First-principles data

Al(110) surface carrying 4.4 adsorbed sulfur atoms per nm², with no termination before adsorption, reaction S(g) → S(surface), in-plane supercell area: 0.90 nm2 by RPBE//r2SCAN+rVV10 (remark: r2SCAN+rVV10 missed its lab check; a rebuilt layer, which a real surface needn't reach) => mean reaction energy (from zero up to this coverage) -4.53 eV
initially bare Au(100), after adsorbing 0.7 Br per nm², reaction Br(g) → Br(surface), 1.34 nm² cell by r2SCAN+rVV10 (remark: this method missed its lab check) => mean reaction energy (from zero up to this coverage) -2.71 eV
Cu(100) surface carrying 15.8 adsorbed bromine atoms per nm², with no termination before adsorption, reaction Br(g) → Br(surface), in-plane supercell area: 1.01 nm2 by RPBE//r2SCAN+rVV10 (remark: r2SCAN+rVV10 missed its lab check; a rebuilt layer, which a real surface needn't reach) => mean reaction energy (from zero up to this coverage) -1.90 eV
HCl/a-HfO<sub>2</sub> (coverage 5.0 nm⁻², clean starting surface), reaction HCl(g) → HCl(surface, split or whole), in-plane supercell area: 1.20 nm2 by r2SCAN+rVV10 (remark: not checked against measurements; a rebuilt layer, which a real surface needn't reach; one patch of a glass that a learned potential made) => mean reaction energy (from zero up to this coverage) -1.73 eV, mean reaction energy (from 2.5 per nm² up to this coverage) -1.37 eV
Mo(110) surface carrying 3.6 adsorbed fluorine atoms per nm², with no termination before adsorption, reaction 1/2 F2(g) → F(surface), in-plane supercell area: 0.84 nm2 by RPBE//r2SCAN+rVV10 (remark: r2SCAN+rVV10 missed its lab check) => mean reaction energy (from zero up to this coverage) -3.69 eV, mean reaction energy (from 1.2 per nm² up to this coverage) -3.73 eV
initially clean NiSi(010) (Pnma setting, b the shortest axis) after adsorption of 0.9 Cl/nm², reaction 1/2 Cl2(g) → Cl(surface), in-plane supercell area: 1.13 nm2 by RPBE//r2SCAN+rVV10 (remark: not checked against measurements; the starting surface has a lower form) => mean reaction energy (from zero up to this coverage) -2.07 eV
F-covered InP(110) at a coverage of 1.4 F atoms/nm², starting from the clean surface, reaction HF(g) → F(surface) + 1/2 H2(g), in-plane supercell area: 1.47 nm2 by HSE06//r2SCAN+rVV10 (remark: r2SCAN+rVV10 missed its lab check on metals) => mean reaction energy (from zero up to this coverage) -0.10 eV
initially clean w-ZnO(10-10) with 4.5 nm⁻² O exchanged for S, reaction O(surface) + H2S(g) → S(surface) + H2O(g), in-plane supercell area: 1.34 nm2 by r2SCAN+rVV10 (remark: not checked against measurements) => mean reaction energy (from zero up to this coverage) -1.05 eV, mean reaction energy (from 3.0 per nm² up to this coverage) -0.73 eV
Cl-covered Si(100) at 13.5 Cl atoms/nm², starting from the clean p(2×2) buckled-dimer surface, reaction Cl(g) → Cl(surface), in-plane supercell area: 1.18 nm2 by HSE06//r2SCAN+rVV10 (remark: r2SCAN+rVV10 missed its lab check on metals; a rebuilt layer, which a real surface needn't reach) => mean reaction energy (from zero up to this coverage) -3.31 eV
rearranged form of bare β-Si3N4(0001), after replacing 2 N by 3 O at 2.0 places per nm², reaction 2 N(surface) + 3/2 O2(g) → 3 O(surface) + N2(g), in-plane supercell area: 1.50 nm2 by RPBE//r2SCAN+rVV10 (remark: not checked against measurements; a rebuilt layer, which a real surface needn't reach; its edge-sharing tetrahedra may be unusually reactive) => mean reaction energy (from zero up to this coverage) -10.51 eV
Ru(0001) surface carrying 4.0 adsorbed bromine atoms per nm², with no termination before adsorption, reaction Br(g) → Br(surface), in-plane supercell area: 0.76 nm2 by RPBE//r2SCAN+rVV10 (remark: r2SCAN+rVV10 missed its lab check) => mean reaction energy (from zero up to this coverage) -3.04 eV
4H-SiC(0001), with one OH on each top Si atom, after replacing 3.1 OH per nm² by Cl, reaction OH(surface) + HCl(g) → Cl(surface) + H2O(g), 0.98 nm² cell by rev-vdW-DF2//r2SCAN+rVV10 (remark: r2SCAN+rVV10 missed its lab check on metals; on the hexagonally stacked one of this polytype's two terraces; the starting surface has a lower form) => mean reaction energy (from zero up to this coverage) 0.40 eV, mean reaction energy (from 1.0 per nm² up to this coverage) 0.41 eV
rearranged form of bare β-Ga2O3(010), after replacing 0.7 O per nm² by S, reaction O(surface) + H2S(g) → S(surface) + H2O(g), in-plane supercell area: 1.37 nm2 by RPBE//r2SCAN+rVV10 (remark: not checked against measurements) => mean reaction energy (from zero up to this coverage) -1.25 eV
AlN(10-10), starting from the clean surface, with 1.1 N per nm² each exchanged for 3 Cl, reaction N(surface) + 3/2 Cl2(g) → 3 Cl(surface) + 1/2 N2(g), in-plane supercell area: 0.93 nm2 by r2SCAN+rVV10 (remark: not checked against measurements) => mean reaction energy (from zero up to this coverage) -7.35 eV
N-covered Ge(100) at 1.6 N atoms/nm², starting from the clean p(2×2) buckled-dimer surface, reaction 1/2 N2(g) → N(surface), in-plane supercell area: 1.28 nm2 by RPBE//r2SCAN+rVV10 (remark: r2SCAN+rVV10 missed its lab check on metals; a rebuilt layer, which a real surface needn't reach) => mean reaction energy (from zero up to this coverage) 0.59 eV
Si<sub>0.5</sub>Ge<sub>0.5</sub>(100)-(2×1) with one Cl per dimer atom, after substituting F for 0.8 Cl per nm², reaction Cl(surface) + HF(g) → F(surface) + HCl(g), in-plane supercell area: 1.23 nm2 by HSE06//r2SCAN+rVV10 (remark: r2SCAN+rVV10 missed its lab check on metals; one random arrangement of the alloy) => mean reaction energy (from zero up to this coverage) -0.20 eV
fluorinated α-Al<sub>2</sub>O<sub>3</sub>(0001), with 15.3 bridging F per nm², after replacing 1.5 O per nm² by 2 F each, reaction O(surface) + 2 HF(g) → 2 F(surface) + H2O(g), in-plane supercell area: 1.37 nm2 by r2SCAN+rVV10 (remark: not checked against measurements; a rebuilt layer, which a real surface needn't reach) => mean reaction energy (from zero up to this coverage) -0.17 eV, mean reaction energy (from 0.7 per nm² up to this coverage) -0.20 eV
Ni(111) surface carrying 1.6 adsorbed sulfur atoms per nm², with no termination before adsorption, reaction 1/2 S2(g) → S(surface), in-plane supercell area: 0.62 nm2 by r2SCAN+rVV10 (remark: this method missed its lab check; its electronic state is in doubt) => mean reaction energy (from zero up to this coverage) -2.85 eV
(111)-oriented bixbyite In<sub>2</sub>O<sub>3</sub> fluorinated to 3.4 bridging F per nm² and then covered with 1.1 adsorbed HF per nm², reaction HF(g) → HF(surface, split or whole), in-plane supercell area: 1.78 nm2 by RPBE//r2SCAN+rVV10 (remark: not checked against measurements; a rebuilt layer, which a real surface needn't reach) => mean reaction energy (from zero up to this coverage) -0.55 eV, mean reaction energy (from 0.6 per nm² up to this coverage) -0.43 eV
initially bare W(110), after adsorbing 4.7 F per nm², reaction 1/2 F2(g) → F(surface), 0.85 nm² cell by rev-vdW-DF2//r2SCAN+rVV10 (remark: r2SCAN+rVV10 missed its lab check) => mean reaction energy (from zero up to this coverage) -3.91 eV, mean reaction energy (from 3.5 per nm² up to this coverage) -3.88 eV
GaN(0001), with OH on three in four of the top Ga atoms and H2O on the rest, after replacing 2.9 OH per nm² by Br, reaction OH(surface) + HBr(g) → Br(surface) + H2O(g), 1.05 nm² cell by rev-vdW-DF2//r2SCAN+rVV10 (remark: not checked against measurements; a rebuilt layer, which a real surface needn't reach; the polar slab has an unscreened field; the starting surface has a lower form) => mean reaction energy (from zero up to this coverage) -0.59 eV, mean reaction energy (from 1.0 per nm² up to this coverage) -0.54 eV
rearranged OH-bearing amorphous InGaZnO<sub>4</sub> surface at an adsorbed HF coverage of 1.7 nm⁻², reaction HF(g) → HF(surface, split or whole), in-plane supercell area: 1.16 nm2 by HSE06//r2SCAN+rVV10 (remark: not checked against measurements; a rebuilt layer, which a real surface needn't reach; one patch of a glass that a learned potential made) => mean reaction energy (from zero up to this coverage) -1.38 eV, mean reaction energy (from 0.9 per nm² up to this coverage) -1.54 eV
α-cristobalite SiO2(101) with 4.9 F per nm², after adsorbing 0.6 HF per nm², reaction HF(g) → HF(surface, split or whole), 1.63 nm² cell by RPBE//r2SCAN+rVV10 (remark: not checked against measurements; a rebuilt layer, which a real surface needn't reach) => mean reaction energy (from zero up to this coverage) -0.26 eV
F-covered RuAl(110) at a coverage of 12.0 F atoms/nm², starting from the clean surface, reaction 1/2 F2(g) → F(surface), in-plane supercell area: 1.00 nm2 by rev-vdW-DF2//r2SCAN+rVV10 (remark: r2SCAN+rVV10 missed its lab check; a rebuilt layer, which a real surface needn't reach; r2SCAN+rVV10's magnetism here may be an artefact) => mean reaction energy (from zero up to this coverage) -4.08 eV, mean reaction energy (from 8.0 per nm² up to this coverage) -4.06 eV
S-substituted monoclinic ZrO<sub>2</sub>(-111) (0.8 O/nm² replaced, initially bare surface), reaction O(surface) + H2S(g) → S(surface) + H2O(g), in-plane supercell area: 1.33 nm2 by HSE06//r2SCAN+rVV10 (remark: not checked against measurements) => mean reaction energy (from zero up to this coverage) -0.55 eV